Calculated properties

Task: estimate the HSE06 hybrid DFT result for the magnesium manganese oxide MgMnO$_{2}$ (space group No. 11).
Answer: calculated largest gap near E$_{F}$ 3.822 eV, calculated energy separation between the highest filled and lowest empty states 3.822 eV and maximum atom-resolved spin moment 4.520 Bohr magnetons

Q: What does HSE06 hybrid DFT give for a neutral O vacancy (4-fold site) in Sc2SiO5 (space group I41/amd) (32-atom cell)?
A: The calculated largest gap near E$_{F}$ is 3.996 eV and the calculated energy separation between the highest filled and lowest empty states is 0.000 eV.